[r2SCAN+rVV10] film of YPtSb(110) [F-43m] on SnO2(110) [P42/mnm], lattice match 3: separation work = 2.08 J/m^2, shortest distance across the interface = 2.09 angstrom, interfacial dipole = -2.00 eV
[r2SCAN with HSE06 band edges] Re/InP(110) contact (remark: this method failed a lab check: a barrier's change between two contacts on one III–V crystal; this method failed a lab check: a barrier's change between two nitrides or other such compounds on Si or Ge): n-SBH = 0.214 eV, p-SBH = 1.12 eV
[DFT (r2SCAN)] Co3Mn2Si [P63/mmc, hexagonal]: mass density = 7.16 g/cm^3, energy above the convex hull of competing phases = 119 meV/atom, cohesion energy = 4.47 eV atom⁻¹, DOS at the Fermi level = 0.56 per eV per atom
[DFT (r2SCAN)] Mo3Ag/a-HfO2 gate stack (remark: a learned potential made the glass): work function of the separated electrode = 3.99 eV, work of separation with slabs frozen at the interface geometry = 1.40 J/m^2
[DFT (r2SCAN)] nickel in aluminum at 450 K: grain boundary segregation free energy = -0.629 eV, segregation energy at the most favourable site = -0.988 eV, volume misfit of the solute atom = -9.05 Å³
[r2SCAN+rVV10] Im-3m W(110) on P63/mmc BaAgSb(10-10): shortest distance across the interface = 2.71 angstrom, interfacial dipole = 1.22 eV
[HSE06 + SOC] Hg0.0625Cd0.9375S0.3125Se0.5Te0.1875/InAlAs (81.25% In) on a (110) MgS0.5Te0.5 substrate: VBO (Hg0.0625Cd0.9375S0.3125Se0.5Te0.1875 relative to In0.8125Al0.1875As) = -0.509 eV, computed band gap of Hg0.0625Cd0.9375S0.3125Se0.5Te0.1875 = 1.22 eV, computed band gap of In0.8125Al0.1875As = 0.625 eV
[r2SCAN+rVV10] film of Au(110) [Fm-3m] on NdScO3(100) [Pnma], lattice match 2: shortest distance across the interface = 2.18 angstrom, interfacial dipole = 0.820 eV
[DFT (r2SCAN)] Ti5Nb [Cm]: mean atomic volume = 17.5 Å3/atom
[r2SCAN+rVV10 with HSE06 band edges] HfS2(0001) [P-3m1] on top of CaAgAs(0001) [P-62m]: VBO (HfS2 relative to CaAgAs) = -1.74 eV
[G₀W₀@r2SCAN (with r2SCAN's spin-orbit coupling added)] BiNaF4 [P4/mmm, tetragonal]: computed direct QP gap (G₀W₀+SOC) = 7.51 eV, smallest vertical gap minus band gap by single-shot GW including spin-orbit effects = 1.40 eV
[r2SCAN+rVV10] 1L-MoSeTe/1L-MoS2: areal binding energy = 17.7 meV/Å^2, vdW gap width = 3.64 angstrom, interfacial dipole = -0.134 eV
[r2SCAN+rVV10 with HSE06 band edges] F-43m TiCoSb(100) on Im-3 IrAs3(100), fit 2: VBO (TiCoSb relative to IrAs3) = -1.24 eV, CBO (TiCoSb relative to IrAs3) = -0.572 eV
[r2SCAN+rVV10] film of LaSe(100) [Fm-3m] on TaN(100) [Fm-3m]: separation work = 1.25 J/m^2, shortest distance across the interface = 2.54 angstrom, ΔΦ (LaSe relative to TaN) = -0.776 eV
[DFT (r2SCAN)] CdZn7Se8 [F-43m]: mass density = 5.32 g/cm^3, energy above the convex hull of competing phases = 12 meV/atom, cohesion energy = 2.80 eV atom⁻¹
[r2SCAN+rVV10 with HSE06 band edges] 1L-Mo0.5W0.5S2/1L-MgAl2S4: CBO (Mo0.5W0.5S2 relative to MgAl2S4) = -1.05 eV
[DFT (r2SCAN)] Pd9TaSc2 [P4/mmm, tetragonal]: bulk modulus B0 = 178 GPa
[r2SCAN+rVV10] two-layer TiVS4: interlayer normal stiffness = 71.6 GPa/nm, tangential stiffness = 25.2 GPa/nm, z_min(upper-layer nuclei) − z_max(lower-layer nuclei) = 2.91 angstrom
[r2SCAN+rVV10] In3Pd2Hf3 [P-62m, hexagonal]: interfacial adhesion work W_adh with Mg(0001) at the r²SCAN+rVV10 level = 1.89 J/m^2
[r2SCAN+rVV10] film of C(110) [Fd-3m] on CsBr(110) [Pm-3m]: shortest distance across the interface = 3.28 angstrom
[DFT (r2SCAN)] Hf3Co on amorphous HfO2 (remark: a learned potential made the glass; this method failed a lab check: effective work function on HfO₂): effective work function = 3.50 eV
[r2SCAN+rVV10 with HSE06 band edges] NaI(110) [Fm-3m] on top of Ga2O3(100) [C2/m]: VBO (NaI relative to Ga2O3) = 2.07 eV, CBO (NaI relative to Ga2O3) = 2.37 eV
[r2SCAN+rVV10 with HSE06 band edges] Pnnm RuP2(010) on I-42d CuInSe2(103): VBO (RuP2 relative to CuInSe2) = -0.367 eV, CBO (RuP2 relative to CuInSe2) = -0.0631 eV
[r2SCAN+rVV10 with HSE06 band edges] F-43m InSb(110) on P42/mnm SnO2(100): VBO (InSb relative to SnO2) = 3.22 eV, CBO (InSb relative to SnO2) = 0.454 eV